formula & space group & case & method & remark & result \\
\hline
amorphous Al2O3 with 7.2 OH groups/nm² & - & Cl atom (bonded to Si; Cl-Si 2.08 Å) of intact adsorbed SiMeCl3, at a coverage of 0.90/nm² & HSE06 ΔSCF on r2SCAN+rVV10 geometries & not checked against measurements; one small patch, and a learned potential made the glass; the surface is metastable, as it has a lower form; at best metastable, as a reacted form is lower; a bond of the surface opens & core-level Cl 2p3/2 binding-energy shift (relative to Cl bonded to Si in gaseous SiMeCl3) -1.75 eV \\
amorphous In-Ga-Zn oxide (In:Ga:Zn = 5:1:6) & - & O atom (bonded to 3 In; to 4 In without the defect; 2.70 Å from the defect) at an O vacancy (charge +2; the missing O was bonded to 4 In; nearest metals In at 1.8 Å, In at 2.2 Å, In at 2.2 Å, In at 2.8 Å and In at 3.6 Å) & LAK on r2SCAN geometries & such values missed their lab check; a learned potential made the glass; includes a lasting rearrangement of the glass & NQCC C_Q for ¹⁷O 4.33 MHz \\
HZO & Pc, No. 7 & Hf-site Cr (Cr_{Hf}), ordered alloy, ground-state structure in each charge state & DD-r2SCAN & not checked against measurements & defect relaxation volume for q = 0 -2.9 Å^3 \\
tantalum & Im-3m, No. 229 & H at an interstitial site (H_{i}) & PBEsol & not checked against measurements & site energy of H relative to its most favourable site, E_f − E_f,min 0.00 eV \\